## SnRuBa$_{2}$O$_{6}$ (space group Fm$\bar{3}$m)
DFT-PBE results
V/N: 14.1 A^3/atom

## (100) Mo$_{3}$W$_{2}$ surface (space group C2/m), t$_{film}$ = 6.4 Å
EAM (force field) results
surface energy: 2.54 J m-2

## AlTaO$_{4}$ (aluminum tantalate) (space group P2/c), (001) slab, t$_{film}$ = 9.8 Å
DFT (LDA) results
electron affinity χ: 4.14 eV

## Pb$_{4}$SSe$_{2}$Te (space group Pmmm), arsenic substitutional on sulfur (As$_{\mathrm{S}}$), substitution level 1/4
DFT-r2SCAN results
calculated widest band gap in the vicinity of the Fermi level: 0.311 eV
calculated gap between the highest occupied and lowest unoccupied levels: 0.000 eV